Crystal, Symmetry, System, Theory, Cubic forces at classical thermal displacements percent of harmonic, Four phonon percent of heat carrying phonons scattering, Tunnelling percent of conductivity
Na5PaS5, C2/m, at 600 K, r2SCAN, 30, 18, 19
BeZnSn2As4, I-42m, at 300 K, r2SCAN, 17, 10, 0.00
Ca2InNbO6 (calcium indium niobium oxide), P2_1/c, temperature: 300 K, r2SCAN, 16, 11, 13
CuZnP2O7, P-1, temperature: 300 K, r2SCAN, 13, 10, 9
CoRu, Pmma, at 600 K, r2SCAN, 20, 20, 2
Ga2S3, I41md, at 600 K, r²SCAN+rVV10, 25, 27, 8
BiSbTe3, R3m, temperature: 300 K, r²SCAN+rVV10, 21, 8, 8
SrNbF7 (strontium niobium fluoride), P2_1/m, temperature: 300 K, r2SCAN, 16, 24, 32